Computed values

TM predicts that a neutral rhodium-site vacancy in tetragonal intermetallic Mg3TiRh4 (P4/mmm) (vs. pure elements, 32 atoms/cell) (remark: doubtful: it includes the strain energy of another functional's geometry) has a defect formation energy of 2.08 eV.
DFT (PBEsol) gives a neutral Sn vacancy in MgZn3Sn2O8 (C2/m) (28-atom cell, from the pure elements) a defect formation energy of 9.99 eV.
r2SCAN+D3(BJ) gives a neutral zirconium-site vacancy in tetragonal intermetallic ZrPd6Zn (P4/mmm) (vs. pure elements, 32 atoms/cell) a defect formation energy of 5.39 eV.
HSE06 hybrid DFT gives a neutral fluorine self-interstitial in orthorhombic scandium indium fluoride (Sc2InF7) (Cmmm) (vs. pure elements, 30 atoms/cell) a defect formation energy of -1.78 eV.
r2SCAN meta-GGA predicts that a neutral K-on-Cs antisite in CsK2InCl6 (R3) (40-atom cell, from the pure elements) has a defect formation energy of 0.14 eV.
r2SCAN meta-GGA predicts that a neutral phosphorus-site vacancy in tetragonal Ba4 Ge1 P1 (P4/mmm) (vs. pure elements, 24 atoms/cell) has a defect formation energy of 3.58 eV.
PET-OMat-S (machine-learned potential) predicts that a neutral gallium-on-indium antisite (site 3 of 3) in orthorhombic ordered In0.375Ga0.625Sb (Pmm2) (vs. pure elements, 32 atoms/cell) has a defect formation energy of -0.11 eV.
SevenNet-l3i5 (machine-learned potential) predicts that a neutral Te vacancy (site 1 of 2) in In5Te6 (C2/m) (33-atom cell, In-rich) has a defect formation energy of 0.34 eV.
optB88-vdW predicts that a neutral oxygen-site vacancy (2-fold site) in cubic KBiO3 (Pn-3) (vs. pure elements, 60 atoms/cell) has a defect formation energy of 1.34 eV.
PET-OMat-S (machine-learned potential) gives a neutral Ge vacancy in HfNiGe (F-43m) (24-atom cell, from the pure elements) a defect formation energy of 4.16 eV.
r2SCAN+SOC gives a neutral Pt interstitial in Sr6RhPt (P-31c) (32-atom cell, from the pure elements) (remark: doubtful: it includes the strain energy of another functional's geometry) a defect formation energy of -1.33 eV.
optB88-vdW predicts that a neutral strontium-site vacancy (13-fold site) in orthorhombic intermetallic Sr2Au3Bi (Fmmm) (vs. pure elements, 36 atoms/cell) (remark: doubtful: it includes the strain energy of another functional's geometry) has a defect formation energy of 3.47 eV.